PBEsol+D3(BJ) gives trigonal Mg$_3$Cd$_3$Se$_2$Te$_4$ (P3m1) (biaxial ε$_∥$ = -1%, (0001) plane) a calculated E$_g$ (direct) of 0.801 eV.

HSE06 predicts that monoclinic Rb$_2$HOBr (P2$_1$/m) (+0.5% uniaxial deformation along [001]) has a calculated E$_g$ (direct) of 4.991 eV.

evGW0@r2SCAN gives Sr2AuP (R3m) a calculated E$_g$ (direct) of 1.143 eV.

B3PW91 gives rhombohedral cesium rubidium indium chloride (CsRb$_2$InCl$_6$) (R3) a calculated E$_g$ (direct) of 5.578 eV.

HSE06 predicts that monoclinic Li$_2$HgGeS$_2$Te$_2$ (C2) has a calculated E$_g$ (direct) of 1.830 eV.

PBEsol predicts that rhombohedral ordered Mg$_{0.5}$Cd$_{0.5}$S (R3m) has a calculated E$_g$ (direct) of 1.832 eV.

HSE06 predicts that orthorhombic bismuth selenide (Bi$_2$Se$_5$) (Fdd2) has a calculated E$_g$ (direct) of 1.007 eV.

GLLB-SC predicts that tetragonal Al$_3$NAs$_2$ (I$\bar{4}$m2) (-1.5% uniaxial deformation along [110]) has a calculated E$_g$ (direct) of 0.967 eV.

r2SCAN50 gives orthorhombic ordered GeSe$_{0.25}$Te$_{0.75}$ (Cmmm) (remark: doubtful: the k-mesh, or the interpolation on it, may be too coarse) a calculated E$_g$ (direct) of 1.651 eV.

LDA predicts that monoclinic zinc tungsten oxide (ZnWO$_4$) (P2/c) (+2.4% uniaxial deformation along [001], cell otherwise fixed) has a calculated E$_g$ (direct) of 2.829 eV.

PBEsol predicts that tetragonal SrZrO$_2$Te (P4mm) has a calculated E$_g$ (direct) of 1.729 eV.

optB86b-vdW gives InGeS3 (C2/m) (-3% biaxial strain in the (001) plane) a calculated E$_g$ (direct) of 1.264 eV.